DFT results

AgZnGa (P3m1), (11-20) surface, 7.3 Å film by r²SCAN -> density of states N(E) averaged over approximately EF ± 0.2 eV 0.378 states/eV per atom
tetragonal La4CoBi2 (I4/mmm, tetragonal) by HSE06 -> density of states N(E) averaged over approximately EF ± 0.2 eV 0.628 states/eV per atom
hexagonal Y3PdAl3Si2 (P-62m, hexagonal), (10-10) slab, 17.8 Å thin film by PBEsol -> density of states N(E) averaged over approximately EF ± 0.2 eV 0.369 states/eV per atom
cubic YRhSb (F-43m, cubic), (110) slab, 9.1 Å thin film by N12 -> density of states N(E) averaged over approximately EF ± 0.2 eV 0.711 states/eV per atom
monoclinic Ti5TaN6 (C2/m, monoclinic), (010) slab, 4.5 Å thin film by r2SCAN+D3(BJ)-ATM+SOC -> density of states N(E) averaged over approximately EF ± 0.2 eV 0.563 states/eV per atom
orthorhombic HfWTi2O8 (Cmmm, orthorhombic), (100) slab, 9.9 Å thin film by HISS (remark: doubtful: the cells may differ in a second way, such as a distortion that only some of them made, so their differences needn't come from the stated change) -> density of states N(E) averaged over approximately EF ± 0.2 eV 0.206 states/eV per atom
tetragonal Ta2W2VC5 (I4/mmm, tetragonal), (110) slab, 8.7 Å thin film by HSE06 -> density of states N(E) averaged over approximately EF ± 0.2 eV 0.354 states/eV per atom
tetragonal Pd3Te (I-4, tetragonal), (110) slab, 14.4 Å thin film by PBEsol -> density of states N(E) averaged over approximately EF ± 0.2 eV 0.447 states/eV per atom